1. gaseous Cl2⁺, doublet, cation of: chlorine: ωB97X-D3(BJ) Hirshfeld net atomic charge on each chlorine 0.50 e, Hirshfeld N_α − N_β for each Cl atom 0.50
2. gaseous C2Cl4⁺, doublet, cation of: tetrachloroethylene: ωB97X-D3(BJ) Hirshfeld net atomic charge on each chlorine 0.22 e, Hirshfeld net atomic charge on each carbon 0.06 e, Hirshfeld N_α − N_β for each Cl atom 0.13, Hirshfeld N_α − N_β for each C atom 0.24
3. gaseous Si2HCl5⁺, doublet, cation of: pentachlorodisilane: ωB97X-D3(BJ) Hirshfeld net atomic charge on each chlorine 0.04 e, Hirshfeld charge summed over the atoms of the SiH moiety 0.40 e, q_Hirshfeld of the Si atom not bonded to H 0.37 e, Hirshfeld N_α − N_β for each Cl atom 0.09, integrated spin density on the SiH fragment (Hirshfeld partitioning) 0.32, Hirshfeld ρ_spin(Si not bonded to H) 0.25